Calculated properties

Q: What does r²SCAN give for strontium peroxide (SrO2) (space group C2/c) (evaluated at temperature T = 300 K)?
A: The median free path (heat carriers) is 13 nm, the median speed (heat carriers) is 2.8 km/s and the median lifetime (heat carriers) is 4.5 ps.

Task: estimate the r2SCAN+U result for Ba3MgW2O9 (space group C2) (remark: without LO-TO splitting).
Answer: highest zone-center phonon 789 cm⁻¹